Calculated properties

Compound, System, Functional, Shortest Zn-Si distance [Å], Shortest Zn-Ni distance [Å], Bader charge of the Zn solute [e], "Expansion normal to the boundary, relative to the clean one [Å]"
MnP-type NiSi (011) twin boundary with Zn in place of Ni, 1.51 solute atoms per nm², r2SCAN meta-GGA, 2.45, 2.55, 0.22, 0.09